{"compound": "Au6In2Sb", "space_group": "P-3m1", "method": "r²SCAN", "imaginary part of the dielectric constant due to interband transitions at 3 eV": 7.6, "imaginary part of the dielectric constant due to interband transitions at 5 eV": 4.7}
{"compound": "Zr2Zn3Sn", "space_group": "Fmmm", "method": "r²SCAN", "imaginary part of the dielectric constant due to interband transitions at 3 eV": 16, "imaginary part of the dielectric constant due to interband transitions at 5 eV": 11}
{"compound": "La2Pd3Al", "space_group": "P63/mmc", "method": "r²SCAN", "imaginary part of the dielectric constant due to interband transitions at 0.5 eV": 92, "imaginary part of the dielectric constant due to interband transitions at 0.75 eV": 61, "imaginary part of the dielectric constant due to interband transitions at 1 eV": 35, "imaginary part of the dielectric constant due to interband transitions at 1.25 eV": 29, "imaginary part of the dielectric constant due to interband transitions at 1.5 eV": 32, "imaginary part of the dielectric constant due to interband transitions at 2 eV": 21}
{"compound": "Pd12AuIn3", "space_group": "P4/mmm", "method": "r²SCAN", "imaginary part of the dielectric constant due to interband transitions at 3 eV": 10, "imaginary part of the dielectric constant due to interband transitions at 5 eV": 5.6}
{"compound": "Mo3Rh5", "space_group": "Amm2", "method": "r²SCAN", "imaginary part of the dielectric constant due to interband transitions at 0.5 eV": 143, "imaginary part of the dielectric constant due to interband transitions at 0.75 eV": 85, "imaginary part of the dielectric constant due to interband transitions at 1 eV": 67, "imaginary part of the dielectric constant due to interband transitions at 1.25 eV": 50, "imaginary part of the dielectric constant due to interband transitions at 1.5 eV": 49, "imaginary part of the dielectric constant due to interband transitions at 2 eV": 44}
{"compound": "La3Mg7Rh4", "space_group": "C2/m", "method": "r²SCAN", "imaginary part of the dielectric constant due to interband transitions at 3 eV": 12, "imaginary part of the dielectric constant due to interband transitions at 5 eV": 5.1}
{"compound": "LaRuZnGa2", "space_group": "P4/mmm", "method": "r²SCAN", "imaginary part of the dielectric constant due to interband transitions at 3 eV": 13, "imaginary part of the dielectric constant due to interband transitions at 5 eV": 8.4}
{"compound": "CaNi2Al3", "space_group": "P6/mmm", "method": "r²SCAN", "imaginary part of the dielectric constant due to interband transitions at 0.5 eV": 119, "imaginary part of the dielectric constant due to interband transitions at 0.75 eV": 66, "imaginary part of the dielectric constant due to interband transitions at 1 eV": 37, "imaginary part of the dielectric constant due to interband transitions at 1.25 eV": 23, "imaginary part of the dielectric constant due to interband transitions at 1.5 eV": 15, "imaginary part of the dielectric constant due to interband transitions at 2 eV": 9.3}
{"compound": "Sc4Fe7Ge6", "space_group": "Im-3m", "method": "r²SCAN", "imaginary part of the dielectric constant due to interband transitions at 3 eV": 13, "imaginary part of the dielectric constant due to interband transitions at 5 eV": 10}
{"compound": "TaCoGa2", "space_group": "P4/mmm", "method": "r²SCAN", "imaginary part of the dielectric constant due to interband transitions at 3 eV": 13, "imaginary part of the dielectric constant due to interband transitions at 5 eV": 10}
{"compound": "La4SiPBr2", "space_group": "P2/m", "method": "r2SCAN+rVV10", "imaginary part of the dielectric constant due to interband transitions at 0.5 eV": 20, "imaginary part of the dielectric constant due to interband transitions at 0.75 eV": 9.0, "imaginary part of the dielectric constant due to interband transitions at 1 eV": 15, "imaginary part of the dielectric constant due to interband transitions at 1.25 eV": 7.4, "imaginary part of the dielectric constant due to interband transitions at 1.5 eV": 4.6, "imaginary part of the dielectric constant due to interband transitions at 2 eV": 4.3}
{"compound": "La8Ir4Au", "space_group": "R-3m", "method": "r²SCAN", "imaginary part of the dielectric constant due to interband transitions at 0.5 eV": 59, "imaginary part of the dielectric constant due to interband transitions at 0.75 eV": 35, "imaginary part of the dielectric constant due to interband transitions at 1 eV": 27, "imaginary part of the dielectric constant due to interband transitions at 1.25 eV": 26, "imaginary part of the dielectric constant due to interband transitions at 1.5 eV": 20, "imaginary part of the dielectric constant due to interband transitions at 2 eV": 11}
{"compound": "Y2PdAu3", "space_group": "Pmm2", "method": "r²SCAN", "imaginary part of the dielectric constant due to interband transitions at 0.5 eV": 42, "imaginary part of the dielectric constant due to interband transitions at 0.75 eV": 28, "imaginary part of the dielectric constant due to interband transitions at 1 eV": 20, "imaginary part of the dielectric constant due to interband transitions at 1.25 eV": 17, "imaginary part of the dielectric constant due to interband transitions at 1.5 eV": 15, "imaginary part of the dielectric constant due to interband transitions at 2 eV": 11}
{"compound": "NbW6Mo5", "space_group": "Immm", "method": "r²SCAN", "imaginary part of the dielectric constant due to interband transitions at 3 eV": 24, "imaginary part of the dielectric constant due to interband transitions at 5 eV": 25}
{"compound": "Zr3Rh", "space_group": "Cmcm", "method": "r²SCAN", "imaginary part of the dielectric constant due to interband transitions at 3 eV": 16, "imaginary part of the dielectric constant due to interband transitions at 5 eV": 10}
{"compound": "PtAu2Sn8", "space_group": "C2/m", "method": "r²SCAN", "imaginary part of the dielectric constant due to interband transitions at 0.5 eV": 120, "imaginary part of the dielectric constant due to interband transitions at 0.75 eV": 82, "imaginary part of the dielectric constant due to interband transitions at 1 eV": 68, "imaginary part of the dielectric constant due to interband transitions at 1.25 eV": 57, "imaginary part of the dielectric constant due to interband transitions at 1.5 eV": 46, "imaginary part of the dielectric constant due to interband transitions at 2 eV": 26}
{"compound": "AlSn4", "space_group": "P2/c", "method": "r²SCAN", "imaginary part of the dielectric constant due to interband transitions at 3 eV": 11, "imaginary part of the dielectric constant due to interband transitions at 5 eV": 2.6}
{"compound": "Fe6Al2B", "space_group": "Fm-3m", "method": "r²SCAN", "imaginary part of the dielectric constant due to interband transitions at 0.5 eV": 86, "imaginary part of the dielectric constant due to interband transitions at 0.75 eV": 30, "imaginary part of the dielectric constant due to interband transitions at 1 eV": 24, "imaginary part of the dielectric constant due to interband transitions at 1.25 eV": 19, "imaginary part of the dielectric constant due to interband transitions at 1.5 eV": 22, "imaginary part of the dielectric constant due to interband transitions at 2 eV": 17}
{"compound": "BaAuZnGe2", "space_group": "I-4m2", "method": "r²SCAN", "imaginary part of the dielectric constant due to interband transitions at 3 eV": 16, "imaginary part of the dielectric constant due to interband transitions at 5 eV": 6.4}
{"compound": "Pd8SiBi2", "space_group": "C2/m", "method": "r²SCAN", "imaginary part of the dielectric constant due to interband transitions at 0.5 eV": 75, "imaginary part of the dielectric constant due to interband transitions at 0.75 eV": 48, "imaginary part of the dielectric constant due to interband transitions at 1 eV": 37, "imaginary part of the dielectric constant due to interband transitions at 1.25 eV": 29, "imaginary part of the dielectric constant due to interband transitions at 1.5 eV": 24, "imaginary part of the dielectric constant due to interband transitions at 2 eV": 17}
{"compound": "Ba2MgZn3", "space_group": "Cmcm", "method": "r²SCAN", "imaginary part of the dielectric constant due to interband transitions at 0.5 eV": 48, "imaginary part of the dielectric constant due to interband transitions at 0.75 eV": 30, "imaginary part of the dielectric constant due to interband transitions at 1 eV": 24, "imaginary part of the dielectric constant due to interband transitions at 1.25 eV": 25, "imaginary part of the dielectric constant due to interband transitions at 1.5 eV": 22, "imaginary part of the dielectric constant due to interband transitions at 2 eV": 19}
{"compound": "TaPd", "space_group": "P4/nmm", "method": "r²SCAN", "imaginary part of the dielectric constant due to interband transitions at 0.5 eV": 15, "imaginary part of the dielectric constant due to interband transitions at 0.75 eV": 16, "imaginary part of the dielectric constant due to interband transitions at 1 eV": 24, "imaginary part of the dielectric constant due to interband transitions at 1.25 eV": 27, "imaginary part of the dielectric constant due to interband transitions at 1.5 eV": 32, "imaginary part of the dielectric constant due to interband transitions at 2 eV": 22}
{"compound": "Y3As2Te", "space_group": "P-3m1", "method": "r2SCAN+rVV10", "imaginary part of the dielectric constant due to interband transitions at 3 eV": 8.8, "imaginary part of the dielectric constant due to interband transitions at 5 eV": 9.3}
{"compound": "ZrFeZn4", "space_group": "F-43m", "method": "r²SCAN", "imaginary part of the dielectric constant due to interband transitions at 0.5 eV": 78, "imaginary part of the dielectric constant due to interband transitions at 0.75 eV": 64, "imaginary part of the dielectric constant due to interband transitions at 1 eV": 54, "imaginary part of the dielectric constant due to interband transitions at 1.25 eV": 43, "imaginary part of the dielectric constant due to interband transitions at 1.5 eV": 32, "imaginary part of the dielectric constant due to interband transitions at 2 eV": 22}
{"compound": "Cu4AgAl3", "space_group": "Pmma", "method": "r²SCAN", "imaginary part of the dielectric constant due to interband transitions at 0.5 eV": 113, "imaginary part of the dielectric constant due to interband transitions at 0.75 eV": 58, "imaginary part of the dielectric constant due to interband transitions at 1 eV": 34, "imaginary part of the dielectric constant due to interband transitions at 1.25 eV": 17, "imaginary part of the dielectric constant due to interband transitions at 1.5 eV": 15, "imaginary part of the dielectric constant due to interband transitions at 2 eV": 22}
{"compound": "ordered Ba0.5Sr0.5As", "space_group": "Cm", "method": "r2SCAN+rVV10", "imaginary part of the dielectric constant due to interband transitions at 3 eV": 7.1, "imaginary part of the dielectric constant due to interband transitions at 5 eV": 8.2}
{"compound": "Ca2Au3ZnSn4", "space_group": "P-4m2", "method": "r²SCAN", "imaginary part of the dielectric constant due to interband transitions at 3 eV": 17, "imaginary part of the dielectric constant due to interband transitions at 5 eV": 5.0}
{"compound": "BaAg3", "space_group": "Pmmn", "method": "r²SCAN", "imaginary part of the dielectric constant due to interband transitions at 0.5 eV": 65, "imaginary part of the dielectric constant due to interband transitions at 0.75 eV": 34, "imaginary part of the dielectric constant due to interband transitions at 1 eV": 21, "imaginary part of the dielectric constant due to interband transitions at 1.25 eV": 19, "imaginary part of the dielectric constant due to interband transitions at 1.5 eV": 17, "imaginary part of the dielectric constant due to interband transitions at 2 eV": 9.4}
{"compound": "tantalum triselenide", "space_group": "Pmmn", "method": "r2SCAN+rVV10", "imaginary part of the dielectric constant due to interband transitions at 0.5 eV": 7.6, "imaginary part of the dielectric constant due to interband transitions at 0.75 eV": 5.1, "imaginary part of the dielectric constant due to interband transitions at 1 eV": 9.7, "imaginary part of the dielectric constant due to interband transitions at 1.25 eV": 9.7, "imaginary part of the dielectric constant due to interband transitions at 1.5 eV": 7.1, "imaginary part of the dielectric constant due to interband transitions at 2 eV": 9.4}
{"compound": "La6In5Sn", "space_group": "Immm", "method": "r²SCAN", "imaginary part of the dielectric constant due to interband transitions at 0.5 eV": 36, "imaginary part of the dielectric constant due to interband transitions at 0.75 eV": 42, "imaginary part of the dielectric constant due to interband transitions at 1 eV": 51, "imaginary part of the dielectric constant due to interband transitions at 1.25 eV": 42, "imaginary part of the dielectric constant due to interband transitions at 1.5 eV": 33, "imaginary part of the dielectric constant due to interband transitions at 2 eV": 20}
{"compound": "SrAg2InSn", "space_group": "Imm2", "method": "r²SCAN", "imaginary part of the dielectric constant due to interband transitions at 3 eV": 11, "imaginary part of the dielectric constant due to interband transitions at 5 eV": 4.5}
{"compound": "MgNi4As2", "space_group": "P42/mnm", "method": "r²SCAN", "imaginary part of the dielectric constant due to interband transitions at 0.5 eV": 104, "imaginary part of the dielectric constant due to interband transitions at 0.75 eV": 62, "imaginary part of the dielectric constant due to interband transitions at 1 eV": 49, "imaginary part of the dielectric constant due to interband transitions at 1.25 eV": 27, "imaginary part of the dielectric constant due to interband transitions at 1.5 eV": 19, "imaginary part of the dielectric constant due to interband transitions at 2 eV": 14}